Within r2SCAN meta-GGA, Ca on Nb's site in NbB2 [P6/mmm] is found to have a q_Bader(Ca) of 1.15 e, a Ca magnetic moment of 0 μ_B, a relaxation volume of 4.3 Å3, a minimum Ca-B distance of 2.47 Å and a minimum Ca-Nb distance of 3.12 Å.

Within r2SCAN meta-GGA, the Ca_Nb defect in niobium (Nb) [Im-3m] is found to have a q_Bader(Ca) of 1.10 e, a Ca magnetic moment of 0 μ_B, a relaxation volume of 10.0 Å3 and a minimum Ca-Nb distance of 3.02 Å.

Within r2SCAN+rVV10, one calcium atom on free-standing monolayer 1H-WSe2 with oxygen in place of one selenium of the upper face (adsorption site on approach from below) is found to have a net atomic charge of Ca from Bader analysis of 0.99 e and a minimum Ca–Se distance of 2.89 Å.

Ca migration by the vacancy mechanism in Ta2N [P-31m] (on Ta's site, paired with a vacancy of Ta) was studied in r2SCAN meta-GGA, where its QTAIM charge of Ca in the ground-state configuration equals 1.19 e, its Ca magnetic moment in the lowest-energy configuration equals 0 μ_B, its defect relaxation volume in the ground state equals 0.4 Å3 and its shortest Ca–N interatomic distance in the most stable configuration equals 2.26 Å.